Simulation summary

monoclinic Ca2Cl6Se3Sr4 (space group No. 12) was studied in r²SCAN+rVV10, where its magnetic moment equals 0.00 μB per atom.
Within r²SCAN, tetragonal Mg2Zr (space group No. 129) is found to have a magnetic moment of 0.00 μB per atom.